Simulation summary

RbHg2GaTe4 (I222), in the RbHg2InTe4 lattice by LDA -> electron effective mass m* 0.18 mₑ
ordered PbSe0.75Te0.25 (P4mm) by HLE17 -> electron effective mass m* 0.21 mₑ